r²SCAN+rVV10 run on hydroxylated (101) surface of α-cristobalite SiO2, 4.9 OH nm⁻², all single silanols, reaction O-Fe(C5H5)* + N2H4 → O-Fe(NHNH2)* + CpH (co-reactant's ligand exchange; following O-H* + FeCp2 → O-Fe(C5H5)* + CpH; the grafted Fe is bonded to one O and one OH of the surface), periodic surface cell, 1.63 nm² (remark: not checked against measurements) finished: E_ads before reaction (negative = bound) = -1.10 eV, reaction energy from separated reactants to separated products = 0.75 eV, reaction energy at the most stable site found, from separated reactants to separated products = 0.60 eV, E(adsorbed products) − E(separated reactants), before desorption = -0.34 eV, desorption energy E_des (gaseous product) = 1.09 eV
HSE06 on r²SCAN geometries run on amorphous In-Zn oxide (In:Zn = 2:1), Zn atom (bonded to 5 O; 2.36 Å from the defect) at interstitial H (charge -1; as a hydroxyl; nearest metals Zn at 2.4 Å, Zn at 2.5 Å, Zn at 2.5 Å, Zn at 2.6 Å and In at 3.0 Å) (remark: such values missed their lab check; a learned potential made the glass; it may ionize in a larger cell; metals trap two of the electrons, and in HSE06 such forms are almost never as stable as charge +1) finished: nuclear quadrupole coupling constant C_Q of ⁶⁷Zn = -12.0 MHz
harmonic transition-state theory on RPBE//rev-vdW-DF2 run on H2O* + Cl* → HCl* + OH* on NiSi(010) (axes b < a < c) with mixed Ni/Si termination finished: lg(kf/s⁻¹) at 200 °C, site-normalised, unit coverages = 9.5, lg(kf/s⁻¹) at 300 °C, site-normalised, unit coverages = 10.1, lg(kf/s⁻¹) at 400 °C, site-normalised, unit coverages = 10.5, log10 of the reverse rate coefficient in s⁻¹ per surface site at 300 °C, for unit coverages of the reacting species = 11.5
ωB97X-D3(BJ) run on silyl-transfer reaction VOCl3 + SiHCl3 → VO(SiCl3)Cl2 + HCl in the gas phase finished: H–Cl internuclear separation for the new bond in the second-listed product = 1.28 Å, BO_Mayer(H–Cl) of the new bond in product 2 = 0.99
r²SCAN molecular dynamics run on fluorinated monoclinic HfO2 (-111) with 18.3 fluorine atoms per square nanometre, after 2.3 replacements per square nanometre of an O atom by 2 fluorine atoms, one impact of a neutral 25 eV Ar atom, normally incident, aimed 1.32 Å from F at height 1.0 Å and 0.56 Å from Hf at depth 0.5 Å, substrate temperature 0 K, depths relative to the highest substrate atom, negative above it (remark: the total energy wasn't well conserved; one trajectory, not a mean) finished: PE gain (t = 532.6 fs) = 5.26 eV
harmonic transition-state theory on optB88-vdW//rev-vdW-DF2 run on reaction MoCp(CO)2(NO)* → MoCp(CO)2* + NO* on Mo(111) (remark: the same calculation in rev-vdW-DF2 missed its lab check on barriers; an adsorbate's ring lies on the surface, and has nearly left its metal; it probably has a faster way to split) finished: log₁₀ of the forward rate constant kf (s⁻¹) at 200 °C = 12.3, log₁₀ of the forward rate constant kf (s⁻¹) at 300 °C = 12.4, log₁₀ of the forward rate constant kf (s⁻¹) at 400 °C = 12.4
HISS run on 4H-carborundum, defect pair of an interstitial H atom and a Cl dopant on a C site, at the k site of the C sublattice, magnetization 1 μB (charge state +1) and 0 μB (charge state 0), metastable geometry in charge state 0 (remark: depends on the cell's size; such values missed their lab check) finished: relaxation energy in charge state +1, from the equilibrium geometry of charge state 0 = 0.60 eV, SHR in charge state +1, from the geometry of charge state 0 = 9.9, effective phonon energy at charge +1, +1/0 configuration coordinate = 56 meV, relaxation energy in charge state 0, from the equilibrium geometry of charge state +1 = 0.41 eV, SHR in charge state 0, from the geometry of charge state +1 = 6.5, effective phonon energy at charge 0, +1/0 configuration coordinate = 56 meV
transition-state theory on PBEsol with r²SCAN+rVV10's prefactor run on Ir/Re(0001) (single adatom, B step, triangular microfacet) (remark: the same calculation in r2SCAN+rVV10 missed its lab check on barriers) finished: jump rate per path over the step edge to the lower terrace at 25 °C = 7200 s⁻¹, jump rate per path over the step edge to the lower terrace at 100 °C = 380000 s⁻¹, jump rate per path over the step edge to the lower terrace at 250 °C = 3.5e+07 s⁻¹, jump rate per path over the step edge to the lower terrace at 400 °C = 4.3e+08 s⁻¹
RPBE on rescaled r²SCAN geometries run on moly disilicide (MoSi2) (space group I4/mmm), interstitial F atom, p(HF) = p(H2) = 1 bar, assuming no compound formation (remark: not checked against measurements) finished: log₁₀ solubility of F (F/host atomic ratio) at 100 °C = -77.8, log₁₀ solubility of F (F/host atomic ratio) at 400 °C = -45.1, log₁₀ solubility of F (F/host atomic ratio) at 800 °C = -29.8
LC-ωPBE-D3(BJ)/SMD//B3LYP-D4 run on aqueous cleavage of the Ga-O bond of Ga(OH)2(H2O)-OZn(OH)(H2O)2 (a cluster model of an oxide of In, Ga, Zn or Sn, such as IGZO or ITO) by oxalic acid, microsolvated by 3 additional H2O, etchant at 1 M, associative route (new group binds the metal first), not the lowest identified (remark: this method missed its lab check; rough, as a constrained structure stands in for a saddle; the metal has fewer neighbors than in many solids, so may react far more easily than its film; the metal may hold too few waters; ωB97M-V's barriers on metals are below measured ones; forms with a further bridge, which can be much lower, were left out) finished: effective activation Gibbs energy at 25 °C (maximum rise above the lowest preceding minimum, reactants included) = 51.2 kJ/mol
RPBE on rescaled rev-vdW-DF2 geometries run on B(ads) on the Cu (100) facet, B areal density 1.7 nm⁻², minimum-energy site (remark: the same calculation in rev-vdW-DF2 missed its lab check on pure metals) finished: energy of adsorption per boron atom from BH3 gas with 3/2 H2 gas given off (negative for an exothermic process) = 0.13 eV
ωB97M-V//ωB97X-D3(BJ) run on gaseous Cu(dmae)2, name: bis(2-dimethylaminoethoxo)copper finished: Cu 3d contribution to the orbital from which the electron is removed in vertical ionisation = 37 %, O 2p contribution to the orbital from which the electron is removed in vertical ionisation = 28 %, N 2p contribution to the orbital from which the electron is removed in vertical ionisation = 22 %, H 1s contribution to the orbital from which the electron is removed in vertical ionisation = 6 %, rms radius of the hole orbital for vertical ionization = 1.9 Å
RPBE on r²SCAN geometries run on ditantalum carbide (Ta2C) (space group P-3m1), Li diffusion via vacancies, Ta-site substitutional–vacancy pair, vacancy also on the Ta site (remark: not checked against measurements; activation energies built on it missed their lab check) finished: migration barrier within the (001) plane = 3.56 eV, upper-bound activation energy for migration in three dimensions = 5.86 eV, maximum saddle-point energy of the dopant-moving jumps, with the lowest dopant–vacancy pair as zero = 2.31 eV
rev-vdW-DF2 run on PH3_ads on rhodium (100) (remark: this method missed its lab check on binding energies) finished: harmonic Gibbs free energy of adsorption at 10 Pa and 200 °C = -0.62 eV, harmonic Gibbs free energy of adsorption at 10 Pa and 300 °C = -0.40 eV, harmonic Gibbs free energy of adsorption at 10 Pa and 400 °C = -0.19 eV
PBEsol ΔSCF on r²SCAN+rVV10 geometries run on Ru(0001), with a full layer of H in fcc hollows, I atom (in a molecule with no bond to the surface; bonded to Hf; one of 4 alike) of intact adsorbed HfI4, coverage 0.99 per nm² (remark: its lab check passed, but had no case like this; a charge-transfer final state, so the main line may lie higher) finished: I 3d5/2 core-level binding energy (CLBE, Fermi-level reference, aligned to one measured peak) = 620.08 eV
DD-PBE0 on HSE06 geometries run on monoclinic gallium sesquioxide, defect pair of a Ca dopant on a Ga site and an Al dopant on a Ga site, charge 0, spin 1/2, on the Ga site with 6 O at a mean 2.00 Å and the Ga site with 6 O at a mean 2.00 Å, about C1 symmetry, nucleus: Al with 6 O at 1.88 to 1.96 Å, part of the defect, 1.96 Å from the atom with the most spin finished: aluminum-27 nuclear quadrupole coupling eQV_zz/h = 3.18 MHz, Voronoi spin population of the atom = -0.007 electrons